First-principles data

compound  symmetry  method  calculated band gap [eV]
In2LaNdO2  No. 74  DFT (PBEsol)  0.00
cubic perovskite BaMoO3  No. 221  HSE12s  0.00